SevenNet-l3i5 (machine-learned potential) run on In2GaSb3 (P3m1, #156), +4.5% (10-10) biaxial strain finished: total energy per atom referenced to zero strain = 23.66 meV/atom, average in-plane normal stress (+ tensile, − compressive) = 2.412 GPa
MS2 run on LiAg3 (P63/mmc, #194), under biaxial strain of +3% in the (0001) plane, other dimensions fixed (remark: doubtful: it includes the strain energy of another functional's geometry) finished: total energy per atom referenced to zero strain = 11.33 meV/atom
DFT (PBEsol) run on rutile titania (P42/mnm, #136), -1% [100] uniaxial strain finished: total energy per atom referenced to zero strain = 0.443 meV/atom, uniaxial stress (+ tensile, − compressive) = -1.196 GPa
GFN1-xTB (tight binding) run on ordered Sn0.2Ge0.1Si0.7 (Imm2, #44), sheared by +4.5% between the [001] and [100] axes finished: total energy per atom referenced to zero strain = 5.589 meV/atom, stress in shear = 1.692 GPa
PET-OMat-S (machine-learned potential) run on AuCuSn2 (P-31m, #162), +1.2% [1-100] uniaxial strain finished: total energy per atom referenced to zero strain = 0.828 meV/atom, uniaxial stress (+ tensile, − compressive) = 0.971 GPa
MEAM (force field) run on Fe3Co5 (Amm2, #38), -2.4% (001) biaxial strain finished: total energy per atom referenced to zero strain = 13.85 meV/atom, average in-plane normal stress (+ tensile, − compressive) = -8.235 GPa
PET-MAD-S 1.6 (machine-learned potential) run on Sr2TiSnO6 (I4/m, #87), +1.5% [001] uniaxial strain finished: total energy per atom referenced to zero strain = 2.102 meV/atom, uniaxial stress (+ tensile, − compressive) = 3.536 GPa
DFT (PBEsol) run on ordered Hg0.5Zn0.5Al3 (P4/mmm, #123), -2.4% (110) biaxial strain (remark: doubtful) finished: total energy per atom referenced to zero strain = 9.130 meV/atom